Computed values

a shorted capacitor of polar (Pca21) Hf0.5Zr0.5O2 (001) between W(110) electrodes, 8 cation planes thick, ordered alloy, bcc W strained to fit the film, abrupt single-domain model, polarization counted from cubic fluorite, with Sr in place of all the outermost cations and 1 O removed for each outermost cation at its top interface, polarized toward the top interface, at the interface that the polarization points toward / r2SCAN+rVV10 (remark: not checked against measurements; the film became distorted at an interface; the film reconstructed here) / Sr(film)–W(electrode) contacts per unit interface area: 22.7 per nm² / shortest Sr(film)–W(electrode) distance: 3.33 Å / average Sr(film)–W(electrode) contact distance: 3.73 Å